According to DFT (PBE), Hf2ZrC2N in P3m1 (-1.2% biaxial strain in the (0001) plane) has an out-of-plane strain ε<sub>⊥</sub> for the (0001) orientation of 0.619 %. According to r2SCAN+rVV10, Hf1 Pt1 S4 in P2/m (-3.6% biaxial strain in the (100) plane) (remark: doubtful) has an average electron effective mass of 0.43 m_e. At the r2SCAN meta-GGA level, γ′-Co<sub>4</sub>N (remark: doubtful: it includes the strain energy of another functional's geometry) shows a formation energy from the elements of 0.05 eV per atom. According to HSEsol, ordered Cs<sub>0.5</sub>K<sub>0.5</sub>F in P4/mmm has a theoretical bandgap energy of 6.87 eV. According to MACE-MPA-0+D3(BJ) (machine-learned potential), ordered Zr<sub>0.5</sub>Hf<sub>0.5</sub>O<sub>2</sub> in Pnc2 has a volume per atom of 12.5 Å³ per atom. According to HSE06@PBE, O6 Sn1 Sr2 Zr1 in Fm-3m has a theoretical bandgap energy of 5.90 eV. At the HSE06 hybrid DFT level, Mn2 O6 Ti1 Zr1 in R3 shows a theoretical bandgap energy of 3.61 eV. At the DFT (PBE) level, Y3GaN4 in P-43m (on the lattice of Y3ScN4) shows a theoretical smallest valence-to-conduction band gap at the same k-point of 0.387 eV. According to r2SCAN meta-GGA, Ba1 Pt5 in P6/mmm (+1.5% biaxial strain in the (0001) plane) has a density of electronic states g(E) within roughly 0.2 eV on either side of the Fermi level of 0.589 states/eV per atom and a half-trace of the in-plane stress tensor (compression negative) of 2.984 GPa. According to MACE-MPA-0 (machine-learned potential), Rh2 Si2 Y1 in I4/mmm (at 6 GPa) has a min. optical phonon freq. at Γ (imag. as negative) of 139.3 cm⁻¹. According to DFT (PBEsol), ordered Mg<sub>0.5</sub>Zn<sub>0.5</sub>O in P3m1 (-1.5% uniaxial strain along [0001]) has an average Poisson strain of 0.486 %. At the DFT-LDA level, ordered Zr<sub>0.5</sub>Ti<sub>0.5</sub>I<sub>4</sub> in P2 shows a formation energy from the elements of -1.22 eV per atom.